Compound	Space group	System	Method	Remark	Result
cubic Co4InO8	F-43m, No. 216	-	PBEsol	-	net magnetic moment μ 0.08 μB per atom
tetragonal IrPd3Sc4	P4/mmm, No. 123	point defect Li_Pd (14-fold site), 1 out of 12	PBEsol	-	substitutional energy 1.77 eV
Ni6In2N	Fm-3m	Ge substituting for In, 1 in 8	r2SCAN	-	N(E) within ~0.4 eV of EF 0.589 states/eV per atom
tetragonal Al4Ir3La2Pd	P-4m2, No. 115	-	r2SCAN	-	cell length a 4.269 angstrom; lattice parameter c 10.43 angstrom
hexagonal CaCuP	P63/mmc, No. 194	-	LDA	doubtful: the average over energy may be far from the value at the Fermi level itself, and can even change the other way	N(E) within ~0.4 eV of EF 0.218 states/eV per atom
trigonal BaO6RuSb2Sr2	P3m1, No. 156	-	r2SCAN	-	N(E) within ~0.4 eV of EF 0.301 states/eV per atom
Ba2N	R-3m	(11-20) surface, 5.9 Å film	r2SCAN	-	N(E) within ~0.2 eV of EF 0.593 states/eV per atom
orthorhombic Al2Mo3W3	Pmm2, No. 25	point defect Si_Al (site 1 of 2), 1 out of 8	PBEsol	-	substitutional energy -0.39 eV
Ir2Cu3Al3	P3m1	(11-20) surface, 10.4 Å film	BEEF-vdW	-	electron work function 4.86 eV
monoclinic AlGaN10Sc6Y2	C2, No. 5	-	HLE17	-	conduction-band effective mass 0.38 m₀
rhombohedral Co2MoSi3	R3m, No. 160	point defect Al_Si (site 1 of 3), 1 out of 12	r2SCAN+rVV10	-	substitutional energy 0.58 eV
tetragonal Au5Hf3	P4/mmm, No. 123	(110) facet, slab thickness = 7.4 Å	r2SCAN+rVV10	-	N(E) within ~0.2 eV of EF 0.574 states/eV per atom
Zr3NbBi	C2/m	(001) surface, 11.0 Å film	HSE06	-	calculated bandgap energy 0.00 eV
Ba3ZrRu2O9	P63/mmc	-	HSE06	doubtful: the run may have ended in a false, metastable or unconverged electronic or spin state	N(E) within ~0.4 eV of EF 0.327 states/eV per atom
La2MoO6	I41/acd	Ru substituting for Mo, 1 in 4	WC	-	net spin magnetisation per cell 2 μB; highest spin magnetic moment among all atomic sites 1.020 μB
monoclinic NiSi8Ti4Zr3	Pm, No. 6	point defect V_Ti[0] (7-fold site), 32-atom host supercell	HSE06	-	N(E) within ~0.4 eV of EF 0.367 states/eV per atom